Computed values

Crystal & Symmetry & System & Theory & Remark & Result \\
\hline
B2 AlIr & Pm$\bar{3}$m & Au atom occupying an Al lattice site (Au$_\text{Al}$), sublattice concentration 1/16 & LDA & doubtful: it includes the strain energy of another functional's geometry & substitution energy E$_{sub}$ 3.03 eV \\
ordered Y$_{2}$HfAs$_{2.5}$P$_{0.5}$ & Cm & - & PBEsol & - & DOS within ~0.4 eV of E$_{F}$ 0.284 states/eV per atom \\
ReMoS$_{3}$Se & Cm & - & r2SCAN+SOC & doubtful: it includes the strain energy of another functional's geometry & formation enthalpy -0.61 eV/atom \\
Co5Te6 & R-3 & (10-11) surface, 16.2 Å film & LDA & doubtful: it includes the strain energy of another functional's geometry & surface formation energy 0.76 J m-2 \\
Na$_{15}$RbCs$_{2}$As$_{6}$ & P31m & - & PET-OMAD-S+D3(BJ) (machine-learned potential) & - & formation enthalpy -0.39 eV/atom \\
Mn2ZnC & P63/mmc & (10-10) surface, 7.3 Å film & r²SCAN & - & ⟨d$_{NN}$⟩ 2.121 Å; slab thickness d between the centres of the outermost atoms 6.466 Å; shortest interatomic distance 1.955 Å \\
SnPd$_{8}$ & I4/mmm & - & SevenNet-l3i5 (machine-learned potential) & - & G$_{VRH}$ 42.35 GPa; modulus of elasticity (Hill average) 116.6 GPa; second-order elastic constant C$_{11}$ 232.0 GPa; second-order elastic constant C$_{12}$ 101.0 GPa; second-order elastic constant C$_{13}$ 140.3 GPa; second-order elastic constant C$_{33}$ 186.9 GPa \\
VTiO$_{4}$ & Imm2 & (010)-oriented surface, d$_{slab}$ = 9.4 Å & HSE06 & - & electron affinity χ 4.27 eV \\
Co$_{12}$Y$_{2}$P$_{7}$ & P$\bar{6}$ & - & PBEsol+DMFT & - & max. long-lived d moment (PM state) 0.445 Bohr magnetons; highest instantaneous on-site magnetic moment of the d electrons 1.472 Bohr magnetons \\
La2NiGa8 & Cmmm & Zn substituting for Ga (site 2 of 3), 1 in 24 & BEEF-vdW & doubtful: it includes the strain energy of another functional's geometry & substitution energy E$_{sub}$ 0.24 eV \\
CuGeF$_{6}$ & P$\bar{1}$ & neutral F vacancy defect (v$_\text{F}$) (site 2 of 3), relative to the pure elements, supercell of 32 atoms & r2SCAN+D3(BJ)-ATM & - & formation energy 3.86 eV \\
CaMgAl & P-62m & Ge substituting for Al (next to 6 Ca and 3 Mg), 1 in 9 & LDA & doubtful: it includes the strain energy of another functional's geometry & substitution energy E$_{sub}$ -1.31 eV \\